Calculated properties

Task: estimate the GGA-PBEsol result for Na₂NiBr₅ in I4mm.
Answer: ΔEf -0.98 eV atom⁻¹

Task: estimate the HSE12s+SOC result for Co₂SnGe₂ in P-3m1.
Answer: computed VBM–CBM gap 0.00 eV

Task: estimate the PET-MAD-S 1.6 (machine-learned potential) result for CsRbBr₂F₂ in I4mm.
Answer: ΔEf -2.04 eV atom⁻¹

Q: What does SevenNet-0 (machine-learned potential) give for TaNbW₂ in Fm-3m?
A: The lowest q = 0 optical phonon frequency ν_opt (minus sign if imaginary) is 25.34 cm^-1.

Task: estimate the r2SCAN+D4 result for Ba₄SrO₅ in I4/m (+1.12% shear strain between [110] and [001]).
Answer: lowest q = 0 optical phonon frequency ν_opt (minus sign if imaginary) 76.02 cm^-1, average electronic part of the relative permittivity 3.837 and directionally averaged long-wavelength refractive index 1.959

Task: estimate the r²SCAN result for SnGe in P-3m1 (at 2 GPa).
Answer: volume change -3.644 %

Q: What does DFT-LDA give for Zr₂Hf₂CoIrSi₄ in C222?
A: The magnetic moment per atom is 0.08 μB/atom.

Q: What does mBEEF give for SrSiNb₂O₈ in C2/m?
A: The volume is 14.6 Å^3/atom.